Within DFT-HSE06, Pb$_{2}$CdSnSe$_{4}$ (space group #160) (+1.6% strain applied along the [0001] axis) is found to have a lowest ω$_{opt}$(Γ) (< 0 if imaginary) of 32.48 cm^-1.